With LDA, we obtain for orthorhombic Ga3AlP4 (Amm2) (at 4.5 GPa) (remark: doubtful) an electron band mass of 0.41 m_e.
With PBE, we obtain for orthorhombic Y2Sc3Al2InN8 (Pmm2) (+3.6% shear strain between [100] and [010]) an electron band mass of 0.33 m_e.
Calculations on monoclinic CdZn3O4 (Cm) (at 12 GPa) with PBE yield an electron band mass of 0.09 m_e.
With PBE+D3, we obtain for monoclinic Na2CuF4 (P2_1/c) (+1.5% biaxial strain in the (100) plane) (remark: doubtful) an electron band mass of 4.52 m_e.
With GLLB-SC, we obtain for orthorhombic GaB3N3P (Pmm2) (at 4 GPa) (remark: doubtful) an electron band mass of 0.59 m_e.
Calculations on tetragonal SnSi2C3 (I-4m2) (+1.2% biaxial strain in the (001) plane) with SCAN yield an electron band mass of 0.29 m_e.
With r2SCAN, we obtain for carobbiite (potassium fluoride) (at 12 GPa) an electron band mass of 0.52 m_e.
With PBE, we obtain for GeZrO4 (R-3m) an electron band mass of 0.48 m_e.
Calculations on YInF6 (P4/mmm) (-0.75% biaxial strain in the (110) plane) with r2SCAN yield an electron band mass of 0.59 m_e.
With PBE, we obtain for trigonal Al2YScO6 (P3m1) an electron band mass of 0.43 m_e.
Calculations on monoclinic W3MoS6Te2 (Pm) (+1.5% biaxial strain in the (001) plane) with PBE+D3(BJ) yield an electron band mass of 0.65 m_e.
Calculations on hexagonal AlBNAs (P-6m2) (-0.5% biaxial strain in the (0001) plane) with LDA yield an electron band mass of 0.23 m_e.
Calculations on rhombohedral NaSbF4 (sodium tetrafluoroantimonate(III)) (R-3m) with PBE (remark: doubtful) yield an electron band mass of 1.39 m_e.
With PBEsol, we obtain for trigonal SnSi4C5 (P3m1) (+1% uniaxial strain along [1-100]) an electron band mass of 0.41 m_e.
With PBEsol, we obtain for Y2GaAl3N6 (Cm) an electron band mass of 0.29 m_e.
With PBE, we obtain for tetragonal SrSnTi2O6 (P4/mmm) (at 2 GPa) an electron band mass of 0.61 m_e.
Calculations on matlockite (PbFCl) (at 4 GPa) with PBE yield an electron band mass of 0.41 m_e.
With PBE, we obtain for rhombohedral AlBN2 (R3m) an electron band mass of 0.43 m_e.
Calculations on CuScW2O8 (P2) with PBEsol (remark: doubtful) yield an electron band mass of 2.43 m_e.
With rev-vdW-DF2, we obtain for trigonal Sc2Ge2O5 (P-3m1) an electron band mass of 0.63 m_e.
Calculations on rhombohedral ScBi2SbTe6 (R3m) with LDA (remark: doubtful) yield an electron band mass of 0.34 m_e.
Calculations on monoclinic MgPbCl2Br2 (Cm) with PBE+D3(BJ) (remark: doubtful) yield an electron band mass of 1.12 m_e.
With PBEsol, we obtain for a 2D sheet of PdTe2 (palladium ditelluride) (-2% biaxial strain in its plane) (remark: doubtful) an electron band mass of 1.14 m_e.
Calculations on rhombohedral Ga5P3As2 (R3m) with PBE yield an electron band mass of 0.06 m_e.
With PBEsol, we obtain for tetragonal NaLaHf2O6 (I-42m) (+2% uniaxial strain along [001]) (remark: doubtful) an electron band mass of 1.66 m_e.
With PBE, we obtain for tetragonal ScTiTaO6 (P4_2nm) (on the lattice of AlTiTaO6) an electron band mass of 1.82 m_e.
With PBEsol, we obtain for clinopyroxene MgGeO3 (C2/c) an electron band mass of 0.35 m_e.
With mBJ, we obtain for tetragonal Sr2ZrSnO6 (P4/mmm) an electron band mass of 0.37 m_e.
With r2SCAN+D3(BJ), we obtain for trigonal TiSn2S5Se (P3m1) (on the lattice of HfSn2S5Se) an electron band mass of 0.53 m_e.
Calculations on orthorhombic AsTaO4 (Cmmm) (at 3 GPa) with LDA yield an electron band mass of 0.29 m_e.
Calculations on CsRbSiBrI5 (Imm2) (+2.4% biaxial strain in the (001) plane) with PBEsol (remark: doubtful: the gap is so narrow that the bands may be inverted) yield an electron band mass of 0.25 m_e.
Calculations on rhombohedral WMoS3Se (R3m) (-1.5% biaxial strain in the (0001) plane) with rev-vdW-DF2 yield an electron band mass of 0.55 m_e.